At the SevenNet-l3i5+D3(BJ) (machine-learned potential) level, Mn substituting for Cd in CdAs2 [I4122] (1 in 16) shows a substitution energy of 0.57 eV. According to AM05, Ca2Au2Cu [Immm] (remark: doubtful: it relaxed to a cell whose proportions differ from the given one's by over 8%; without LO-TO splitting) has a highest zone-center phonon frequency of 212 cm-1. At the DFT-PBEsol level, a neutral N interstitial in MgRh2Ni [I-4m2] (32-atom cell, from the pure elements) shows a formation energy of 0.18 eV. According to DFT (LDA), Mn3Sn(0001) surface [P63/mmc] (8.5 Å film) has a work function of 4.58 eV.